DFT results

LAK run on Al4As2PSb (Cm) (remark: doubtful: it includes the strain energy of another functional's geometry) finished: energy of mixing ΔE_mix (reference states: Al4As3Sb and Al4P3Sb, both in space group Cm) = 7.480 meV per atom